Calculated properties

Within PBE0-D3(BJ), gaseous [SrMe2]2 is found to have a shortest centre–ligand Sr–C bond length of 2.564 Å, a r_max(Sr–C), central atom to ligand of 2.817 Å, an IAO atomic charge at the Sr center of 1.75 e, a q_Bader(Sr), central atom of 1.55 e and an intramolecular distance between the two central atoms of 3.174 Å.
gaseous Sr(dmp)2 (dmp: 3-dimethylaminopropyl) was studied in PBE0-D3(BJ), where its shortest centre–ligand Sr–C bond length equals 2.569 Å, its r_max(Sr–C), central atom to ligand equals 2.581 Å, its shortest centre–ligand Sr–N bond length equals 2.684 Å, its r_max(Sr–N), central atom to ligand equals 2.701 Å, its IAO atomic charge at the Sr center equals 1.65 e and its q_Bader(Sr), central atom equals 1.49 e.